{"compound": "orthorhombic Cl2F2Os", "space_group": "Cmmm, no. 65", "method": "r²SCAN+rVV10 shifted to the HSE06 gap", "a-axis refractive index at 589 nm": 1.99, "refractive index along the b axis at 589 nm": 2.09, "index of refraction for c-polarized light (589 nm)": 2.47}
{"compound": "LiTlCaO3", "space_group": "P21/m", "method": "r²SCAN shifted to the HSE06 gap", "index of refraction at 589 nm for light polarized 28° from the c-axis": 2.14, "refractive index along the b axis at 589 nm": 2.15, "refractive index n at 40° from [100] (λ = 589 nm)": 2.30}